DFT results

| compound | system | functional | remark | log10 of the forward prefactor in s⁻¹ at 250 °C, with the adsorbed state as the initial state | log10 of the forward rate constant from the adsorbed state (s⁻¹) at 250 °C |
|---|---|---|---|---|---|
| SiOCH model surface of methylated a-SiO2 (2.8 Si-CH3/nm², 1.4 OH/nm²) | reaction O-H* + Ru(cymene)(chd) → O-Ru(chd)(cymene·H)* (Ru(cymene)(chd) = (1,3-cyclohexadiene)(p-cymene)ruthenium) at a full inhibitor layer of (dimethylamino)trimethylsilane (bound by SiMe3(NMe2) + H* → SiC3H9* + C2H7N; 0.7 per nm²), 1.45 nm² cell, gas at 10 Pa | transition-state theory on r2SCAN+rVV10 | not checked against measurements; an unconfirmed saddle; one patch of a glass that a learned potential made; the slab may have a lower form; with estimated vibrations | 11.9 | -8.8 |
| clean ruthenium (0001) surface | reaction RuO4 → RuO3* + O* at a full inhibitor layer of butylphosphonic acid (bound by BuPO3H2 → PC4H10O3* + ½ H2; 5.7 per nm²), 1.57 nm² cell, gas at 10 Pa | transition-state theory on r2SCAN+rVV10 | not checked against measurements; each molecule is taken to wait as the bound ion; from a constrained structure, not a true saddle; includes a rearrangement of the surface; the adsorbed precursor is ionized, so this holds only at about one per cell; the inhibitors move aside, over an unknown barrier; the reference layer relaxed to a lower form; the top may be a constrained point on the way into the layer; with estimated vibrations | 12.1 | -8.4 |
| β-Si3N4(0001) with 6.0 OH/nm² and 6.0 NH/nm² | reaction O-[C4H12NSi]* + Ru(EtCp)2 → O-Ru(EtCp)* + [C4H12NSi]EtCp (Ru(EtCp)2 = bis(ethylcyclopentadienyl)ruthenium) at a full inhibitor layer of bis(dimethylamino)dimethylsilane (bound by SiMe2(NMe2)2 + H* → SiC4H12N* + C2H7N; 2.0 per nm²), less one molecule per cell,, 1.50 nm² cell, gas at 10 Pa | transition-state theory on r2SCAN+rVV10 | not checked against measurements; from a constrained structure, not a true saddle; the slab has a lower form; with estimated vibrations | 13.2 | -46.5 |